Simulation summary

LiLuTeS (space group P3m1) by r2SCAN+rVV10 => bulk modulus 45 GPa
GaAl3N4 (space group Pm) by Boltzmann equation in the hybrid HSE06 => relative weight of the Wigner coherence term in κ_lat at 300 K (BTE with the HSE06 hybrid functional) 0.06 %, ratio of maximum to minimum directional lattice thermal conductivity at 300 K from the Boltzmann transport equation with HSE06 1.44, κ_L along the lowest-κ direction at 300 K (HSE06, BTE) 121.83 W/m-K, mean relative phonon linewidth at 300 K (BTE, HSE06) 0.25 %, average lattice thermal conductivity at 300 K (HSE06) 142.71 W/m-K
Ag2InAlSe4(110) surface (space group I-4, tetragonal) by r2SCAN (remark: perhaps lowered by a distortion) => γ_surf 0.60 J m⁻²
SrPtO3 (space group Cmcm), (130) surface by r2SCAN => IP 3.76 eV
ZrVF6 (space group Fm-3m) by r2SCAN => largest site-resolved magnetic moment 2.22 μB, saturation magnetization 0.00 T, energetic preference for ferromagnetism over the lowest-lying alternative ordering -6 meV per magnetic atom
double perovskite barium indium tantalate by Boltzmann equation in r2SCAN => off-diagonal share of the lattice thermal conductivity at 300 K from r2SCAN Boltzmann transport 5.75 %, lattice thermal conductivity anisotropy ratio κ_max/κ_min at 300 K (BTE, r2SCAN) 1.00, smallest eigenvalue of the κ_L tensor at 300 K (r2SCAN-BTE) 6.65 W/m-K, mean fractional phonon linewidth at T = 300 K from r²SCAN Boltzmann transport calculations 2.08 %, r2SCAN direction-averaged lattice thermal conductivity κ_L at 300 K 6.65 W/m-K
BST 50/50 (BaSrTi2O6) (space group P4/mmm, tetragonal) by r2SCANh (remark: without LO-TO splitting) => highest phonon wavenumber at q = 0 (without LO–TO splitting) 734 1/cm
Cu2HgSnSeS3 (space group Cm, monoclinic), temperature: 300 by HSE06 => lattice thermal conductivity (LTC) along the highest-LTC direction, HSE06-BTE, 300 K 2.56 W/m-K, directionally averaged lattice thermal conductivity κ_L of the isotopically pure crystal at 300 K from the HSE06 phonon BTE 2.35 W/m-K, proportion of heat-carrying phonon scattering due to 4-phonon interactions at 300 K (Peierls-Boltzmann equation, HSE06 hybrid functional) 24.9 %, Λ at κ_cum/κ_L = 0.5 (HSE06 phonon BTE, 300 K) 134.3 nm, aa component of the lattice thermal conductivity tensor at 300 K (phonon Boltzmann equation, DFT-HSE06) 2.44 W/m-K, HSE06 phonon thermal conductivity in the b direction at 300 K from Boltzmann transport theory 2.56 W/m-K